Calculated properties

Q: What does r2SCAN+rVV10 give for the Ni (100)/NiCl2 (0001) interface?
A: The shortest nearest-neighbour distance across the interface is 2.29 Å and the interface dipole is -0.0533 eV.

Task: estimate the r2SCAN+rVV10 result for I4/mmm WSi2(001) on Pm-3m NbRh3(110).
Answer: work of separation 5.29 J m-2, shortest nearest-neighbour distance across the interface 2.19 Å and contact potential difference V_CPD 0.258 eV